r²SCAN + SOC gives A15 Mo₃Pt (space group Pm3̄n) (r2SCAN-relaxed structure) (remark: the lattice has imaginary phonons at 295 K in one or more functionals) an areal ballistic conductance for transport normal to the (001) plane of 0.680 ×10¹⁵ S/m², an areal ballistic conductance for transport normal to the (110) plane of 0.738 ×10¹⁵ S/m² and an areal ballistic conductance for transport normal to the (111) plane of 0.773 ×10¹⁵ S/m². PBE0-D3(BJ)//ωB97X-D3(BJ) predicts that the reactant complex of the gas-phase reaction HfCl4 + cyclo[OSiH2OSiH2OSiH2OSiH2] → Hf(OSiH2OSiH2OSiH2OSiH2Cl)Cl3 (singlet; second reactant: a molecular model of a siloxane ring of four Si; surface modeled: silica) (remark: not checked against measurements) has a relative enthalpy ΔH at 298 K (isolated reactants taken as zero) of -46.2 kJ/mol. B3LYP-D4/C-PCM with 12 explicit outer waters predicts that aqueous [Co(C3H2O4)2(H2O)2]²⁻ (octahedral, quartet, ligand bound by 4 carboxyl O; ligand, in any protonation state: malonate) has an avg. d(Co–O_carboxyl) of 2.095 Å, an average Co–OH₂ bond length of 2.167 Å, a number of solute–outer water hydrogen bonds with the solute as donor of 3 and a total number of HBs accepted from the outer solvating waters of 12. r2SCAN predicts that one H trapped in an O vacancy in amorphous InGaZnO₄ (+1 charge state, H–Ga and H–Zn bond lengths 1.61 and 1.83 Å, shortest H···O distance 2.61 Å) (remark: a learned potential made the glass; this method's wavenumbers just missed their lab check) has a highest H vibrational frequency in the harmonic approximation of 1742 cm-1 and a net atomic charge of H from Bader analysis of -0.44 e. rev-vdW-DF2 predicts that CH₃CCHC(CH₂)O(ads) → CH₃CCHCCH₂(ads) + O(ads) on Si-terminated NiSi₂(111) (remark: the barrier may be too low, as DFT didn't follow the whole path) has a TS C···O distance (bond cleavage) of 2.46 Å, an abs(ν_imag) at the TS, rigid slab of 118 cm-1, a net QTAIM charge on the adsorbate in the transition state of -2.49 e and a ZPE correction to E_a,fwd of -0.05 eV. r²SCAN-D4/SMD//B3LYP-D4 predicts that the aqueous cleavage of the Si-O bond of SiH-O at a corner of the cage Si4O6, whose other corners bear H (a cluster model of hydrogen silsesquioxane) by F⁻ (3 added explicit waters, c(etchant) = 1 mol/L, along the associative path) (remark: this method missed its lab check) has a ΔG(separated reactants → reactant complex) at 25 °C of 40.8 kJ/mol, a ΔG(separated reactants → intermediate adduct) at 25 °C of -5.8 kJ/mol, a ΔG_TS2 relative to the free reactants (Si-O breaking, T = 25 °C) of -1.7 kJ/mol and a ΔG of the product complex vs. separated reactants (25 °C) of -68.5 kJ/mol. optB88-vdW//r²SCAN+rVV10 gives the reaction Hf(NO3)4 → HfN4O12* (with its ring open) on bare Co(0001) slab (in-plane cell area 0.84 nm²) (remark: r2SCAN+rVV10 missed its lab check on barriers; a lower path may exist; a lower, reacted state exists) a ΔE‡ (from the adsorbed state) of -0.02 eV. r²SCAN-D4//PBE0-D3(BJ) predicts that the gas-phase reaction Zr(NMe2)3(NEtMe) → ZrH(NMe2)3 + MeN=CHMe (remark: not checked against measurements) has a reaction enthalpy change, ΔH_rxn (298 K) of 172.9 kJ/mol.